formula, case, theory, remark, result
the reaction Mo((CH3)3CN)2(CH3NCH2)(N(CH3)2)* → Mo((CH3)3CN)2(N(CH3)2)* + CH3NCH2* on Mo(321), -, r2SCAN+rVV10//rev-vdW-DF2, the same calculation in rev-vdW-DF2 missed its lab check, activation barrier from the adsorbed reactant 0.54 eV
decomposition of adsorbed Ta((CH₃)₃CNH)(NH) to adsorbed Ta(NH) and (CH₃)₃CNH on the nitrogen-terminated (101̄1) surface of ε-TaN, -, optB88-vdW//rev-vdW-DF2, the same calculation in rev-vdW-DF2 missed its lab check, activation barrier from the adsorbed reactant 0.75 eV
bond scission of adsorbed CH₃N that gives CH₂N* and H* on ruthenium (101̄5), -, r2SCAN+rVV10//rev-vdW-DF2, the same calculation in rev-vdW-DF2 missed its lab check, activation barrier from the adsorbed reactant 0.55 eV
the reaction (Cp)* → cyclo[CCHCHCHCH]* + H* on Rh(111) precovered with 4.0 CO per nm², 1.01 nm² cell, r2SCAN+rVV10//rev-vdW-DF2, the same calculation in rev-vdW-DF2 missed its lab check on clean surfaces' barriers; the slab's lower magnetic state isn't used, "activation barrier from the adsorbed reactant 1.26 eV; reverse activation barrier from the separately adsorbed products 0.46 eV; energy of the transition state less that on the clean surface, both relative to the gas -0.20 eV"